Computed values

tetragonal CdGaBO4 in I-4 / r2SCAN / average net Bader charge per Cd atom 1.34 e / average net Bader charge per Ga atom 1.97 e / average net Bader charge per B atom 2.43 e / average net Bader charge per O atom -1.44 e
monoclinic VW4Mo in C2/m / r2SCAN / average net Bader charge per V atom 0.82 e / average net Bader charge per W atom -0.22 e / average net Bader charge per Mo atom 0.04 e
tetragonal NaBa4Al2B8O18Cl3 in P4_2nm / r2SCAN / average net Bader charge per Na atom 0.90 e / average net Bader charge per Ba atom 1.67 e / average net Bader charge per Al atom 2.58 e / average net Bader charge per B atom 2.42 e / average net Bader charge per O atom -1.65 e / average net Bader charge per Cl atom -0.82 e
Mo2MnFe3 in P63/mmc / r2SCAN / average net Bader charge per Mo atom 0.27 e / average net Bader charge per Mn atom 0.11 e / average net Bader charge per Fe atom -0.21 e
beta-MgMoO4 in C2/m / r2SCAN / average net Bader charge per Mg atom 1.78 e / average net Bader charge per Mo atom 2.76 e / average net Bader charge per O atom -1.14 e
rhombohedral Cs2LaU3O12 in R-3m / r2SCAN / average net Bader charge per Cs atom 0.93 e / average net Bader charge per La atom 2.25 e / average net Bader charge per U atom 3.02 e / average net Bader charge per O atom -1.10 e
orthorhombic Cr2FeC in Pnma / r2SCAN / average net Bader charge per Cr atom 0.73 e / average net Bader charge per Fe atom 0.11 e / average net Bader charge per C atom -1.57 e
C10H10O3 in P-1 / r2SCAN+rVV10 / average net Bader charge per C atom 0.24 e / average net Bader charge per H atom 0.12 e / average net Bader charge per O atom -1.22 e
rhombohedral Sr2Cu16Zn in R3m / r2SCAN / average net Bader charge per Sr atom 1.35 e / average net Bader charge per Cu atom -0.18 e / average net Bader charge per Zn atom 0.21 e
Pr2BiO2 in I4/mmm / r2SCAN / average net Bader charge per Pr atom 2.02 e / average net Bader charge per Bi atom -1.23 e / average net Bader charge per O atom -1.40 e
orthorhombic Ra2PbSe3 in Immm / r2SCAN+rVV10 / average net Bader charge per Ra atom 1.46 e / average net Bader charge per Pb atom 0.95 e / average net Bader charge per Se atom -1.29 e
PrMnSi2 in Cmcm / r2SCAN / average net Bader charge per Pr atom 1.45 e / average net Bader charge per Mn atom 0.31 e / average net Bader charge per Si atom -0.88 e
monoclinic YTaO4 in P2_1/c / r2SCAN / average net Bader charge per Y atom 2.29 e / average net Bader charge per Ta atom 3.04 e / average net Bader charge per O atom -1.33 e
orthorhombic Y3Ru4Ga4 in Immm / r2SCAN / average net Bader charge per Y atom 1.68 e / average net Bader charge per Ru atom -0.94 e / average net Bader charge per Ga atom -0.32 e
monoclinic Y2Br3 in C2/m / r2SCAN+rVV10 / average net Bader charge per Y atom 1.15 e / average net Bader charge per Br atom -0.77 e
orthorhombic YZrRu6B4 in Pmmm / r2SCAN / average net Bader charge per Y atom 1.68 e / average net Bader charge per Zr atom 1.64 e / average net Bader charge per Ru atom -0.37 e / average net Bader charge per B atom -0.28 e
Ca2Cu3As4 in Ibam / r2SCAN / average net Bader charge per Ca atom 1.44 e / average net Bader charge per Cu atom 0.08 e / average net Bader charge per As atom -0.78 e
Sc4Ir2Ag in R-3m / r2SCAN / average net Bader charge per Sc atom 1.54 e / average net Bader charge per Ir atom -2.61 e / average net Bader charge per Ag atom -0.95 e
trigonal ScZrAu2Zn2 in P-3m1 / r2SCAN / average net Bader charge per Sc atom 1.57 e / average net Bader charge per Zr atom 1.49 e / average net Bader charge per Au atom -1.51 e / average net Bader charge per Zn atom -0.02 e
rhombohedral Sc4IrZnGa2 in R-3m / r2SCAN / average net Bader charge per Sc atom 1.49 e / average net Bader charge per Ir atom -2.39 e / average net Bader charge per Zn atom -1.07 e / average net Bader charge per Ga atom -1.25 e
Li2Zr2Pt2GaAl in P-4m2 / r2SCAN / average net Bader charge per Li atom 0.83 e / average net Bader charge per Zr atom 1.56 e / average net Bader charge per Pt atom -2.91 e / average net Bader charge per Ga atom -0.22 e / average net Bader charge per Al atom 1.26 e
monoclinic C8H6Cl3NO in Pc / r2SCAN+rVV10 / average net Bader charge per C atom 0.29 e / average net Bader charge per H atom 0.15 e / average net Bader charge per O atom -1.25 e / average net Bader charge per N atom -1.34 e / average net Bader charge per Cl atom -0.22 e
tetragonal ScZrTa2C4 in I4/mmm / r2SCAN / average net Bader charge per Sc atom 1.71 e / average net Bader charge per Zr atom 2.01 e / average net Bader charge per Ta atom 2.03 e / average net Bader charge per C atom -1.95 e
hexagonal CaNi3Sn2 in P6_3/mmc / r2SCAN / average net Bader charge per Ca atom 1.40 e / average net Bader charge per Ni atom -0.34 e / average net Bader charge per Sn atom -0.19 e
orthorhombic Li2Mg3H8 in Cmce / r2SCAN / average net Bader charge per Li atom 0.89 e / average net Bader charge per Mg atom 1.67 e / average net Bader charge per H atom -0.85 e
In2Ti3S6 in P-1 / r2SCAN / average net Bader charge per In atom 0.72 e / average net Bader charge per Ti atom 1.77 e / average net Bader charge per S atom -1.12 e
monoclinic ScZrGe2 in P2/c / r2SCAN / average net Bader charge per Sc atom 1.47 e / average net Bader charge per Zr atom 1.35 e / average net Bader charge per Ge atom -1.41 e
orthorhombic Y3AlSi3 in Cmcm / r2SCAN / average net Bader charge per Y atom 1.52 e / average net Bader charge per Al atom 0.62 e / average net Bader charge per Si atom -1.73 e
monoclinic CaLaIrGe2 in C2/m / r2SCAN / average net Bader charge per Ca atom 1.37 e / average net Bader charge per La atom 1.59 e / average net Bader charge per Ir atom -1.41 e / average net Bader charge per Ge atom -0.78 e
trigonal PtAu2Sn6 in P-31m / r2SCAN / average net Bader charge per Pt atom -1.14 e / average net Bader charge per Au atom -0.98 e / average net Bader charge per Sn atom 0.52 e
tetragonal Ba2Ca2Bi2Se in I4/mmm / r2SCAN+rVV10 / average net Bader charge per Ba atom 1.32 e / average net Bader charge per Ca atom 1.40 e / average net Bader charge per Bi atom -1.95 e / average net Bader charge per Se atom -1.53 e
monoclinic FrAlTe2 in C2/c / r2SCAN+rVV10 / average net Bader charge per Fr atom 0.80 e / average net Bader charge per Al atom 2.01 e / average net Bader charge per Te atom -1.41 e